Computed values

Within r²SCAN, 4.5×10²⁰ cm⁻³ Te-doped SiC (polytype 3C, F-43m, Si-site dopant fraction 0.926%) (periodic doping, neutral charge state, lattice vectors held at pristine r2SCAN values, -43m symmetry at the dopant) (remark: not checked against measurements) is found to have an avg. NN bond length at the Te atom of 2.051 Å, a displacement of the Te atom from its ideal lattice site of 0.00 Å and an avg. NN bond length of the replaced host atom (undoped) of 1.887 Å.